formula & symmetry & case & theory & remark & result \\
\hline
CoMn intermetallic & P-3m1, trigonal & - & PBEsol & - & magnetization M 1.69 Bohr magnetons per atom \\
MgHf4N5 & Immm & - & r2SCAN & - & volume per atom 11.4 Å³/atom \\
ordered Hf0.25Ti0.75Si & Pmmm, orthorhombic & ε_[100] = -2%, uniaxial & r2SCAN & - & density of states within about 0.2 eV of the Fermi energy 0.548 states/eV per atom; elastic strain energy 2.840 meV/atom; σ_uniaxial (tensile > 0) -3.025 GPa \\
Ta3Ti3Ir2 intermetallic & R32, rhombohedral & - & PBEsol+SOC & doubtful: it includes the strain energy of another functional's geometry & ΔEf -0.57 eV/atom \\